Calculated properties

When Pd₃AgCu₂ in P3̄m1, No. 164 is calculated with MACE-MPA-0 (machine-learned potential), the lowest Γ-point phonon frequency excluding acoustic modes (imaginary reported as negative) is 46.34 cm-1. We ran PET-OMat-S (machine-learned potential) on Ba₂NbS₂Se₂ in I4/mmm, No. 139 and found that its lowest Γ-point phonon frequency excluding acoustic modes (imaginary reported as negative) is 54.50 cm-1.